DFT results

Within r2SCAN, Cs2Au2Sn in P42/mmc is found to have a volume of 42.6 A^3/atom. Within PBEsol, TiTa3C in Pm is found to have a calculated bandgap energy of 0.00 eV. Mn2Fe2Ir2AlB2 in Cmmm was studied in r²SCAN, by a search for non-collinear orders, where its total magnetization from a noncollinear calculation equals 11.27 μB per formula unit. Within r²SCAN+U, Mn2HfO6 in P-31m is found to have a D_calc of 6.91 g/cm3 and an energy above the convex hull of competing phases of -7 meV per atom.